formula & symmetry & system & functional & remark & result \\
\hline
Cd$_{3}$ZnS$_{2}$Te$_{2}$ & Pmm2 & - & Stillinger-Weber (force field) & - & bulk modulus 55 GPa \\
yttrium scandium indium nitride (YScIn$_{2}$N$_{4}$) & P2/m & - & r2SCAN & - & lowest optical phonon at the zone centre (negative if imaginary) 112.1 cm⁻¹; mean lattice thermal conductivity at 300 K 8.454 W/(m K); mean lattice thermal conductivity at 300 K with a single isotope of each element 8.457 W/(m K) \\
rubidium gold iodide (Rb$_{3}$AuI$_{2}$) & I4/mmm & - & PET-MAD-S 1.6 (machine-learned potential) & without LO-TO splitting & top optical phonon 87 cm-1 \\
barium strontium calcium oxide (Ba$_{2}$Sr$_{3}$CaO$_{6}$) & C2/m & - & r2SCAN0 & - & computed band gap 4.79 eV \\
Tl$_{2}$HfCl$_{2}$Br$_{4}$ & C2/m & - & r2SCAN & without LO-TO splitting & top optical phonon 298 cm-1 \\
lanthanum lutetium cobalt silicide (LaLuCo$_{2}$Si$_{2}$) & Imma & under uniaxial strain of -2.4% in the [100] direction & PBEsol & - & density of states within about 0.4 eV of the Fermi level 0.571 states/eV per atom; energy relative to the unstrained cell 3.849 meV/atom \\
WMo$_{2}$SSe$_{5}$ & Cm & - & r2SCAN+rVV10+SOC & - & hole mass (harmonic mean over directions) 0.844 m_e \\
intermetallic Ir$_{2}$Ni & P-3m1 & under uniaxial strain of +1% in the [11-20] direction & HSE06 & - & density of states within about 0.2 eV of the Fermi level 0.513 states/eV per atom; spin polarisation near the Fermi level 9.63 %; largest spin moment on one atom 1.262 μB; energy relative to the unstrained cell 1.962 meV/atom; uniaxial stress, positive in tension 4.638 GPa \\